Calculated properties

Task: estimate the Stillinger-Weber (force field) result for ordered CdTe$_{0.5}$S$_{0.5}$ in Cm.
Answer: energy of mixing from CdS and CdTe in the P63mc structure 23.83 meV/atom